formula; space group; theory; remark; result
orthorhombic PrH3(100) slab; #58; r²SCAN; -; surface energy γ 0.86 J m⁻²
monoclinic TmWO3(PO4); #14; r²SCAN+rVV10; -; formation energy -2.90 eV per atom
InGaSe; P21/m; r²SCAN+rVV10; -; net spin moment 0.00 μB/atom
monoclinic CoAu2Mo2Te5; #11; r²SCAN+rVV10; the magnetic order is undecided; "highest magnetic moment on any atom 2.31 Bohr magnetons; saturation magnetization 0.00 T; abs((N_↑ − N_↓)/(N_↑ + N_↓)) at EF 0.00 %; ferromagnetic stabilization energy relative to the lowest competing magnetic order -7 meV per magnetic atom"
trigonal Fe3Ga2Te6; #164; r²SCAN; -; formation energy -0.12 eV per atom
LiBiO3; Pccn; r²SCAN+rVV10; -; net spin moment 0.00 μB/atom
trigonal CaScIO6; #163; diffusion Monte Carlo on cohesion (with LDA's fixed nodes); -; DMC atomization energy per atom 4.66 eV per atom
orthorhombic YMn3Co2; #65; r²SCAN; -; net spin moment 0.76 μB/atom